Calculated properties

1. TiNbGa2 (Pmmm), (110) surface, 9.1 Å film: PW91 work function 4.69 eV
2. SSeTi (#156), atomically thin sheet, 3 layers thick: PBE+D3(BJ) (remark: doubtful) work function 5.40 eV